Within rev-vdW-DF2, adsorbed MoO$_{2}$Br$_{2}$ on Mo(110) with preadsorbed O at 10.7 atoms/nm² (1.12 nm² surface supercell) (remark: the layer rearranges into a higher form than its reference, and a lower one may exist; it may split as it lands; the layer has a lower arrangement that the search missed) is found to have a shortest Mo_ads–Mo_surf distance of 2.59 Å, a shortest Br-Mo distance (adsorbate Br, surface Mo) of 2.70 Å, a shortest O-Mo distance (adsorbate O, surface Mo) of 2.05 Å, a maximum Mo-Br bond length within the adsorbate of 2.52 Å and a maximum Mo-O bond length within the adsorbate of 2.01 Å.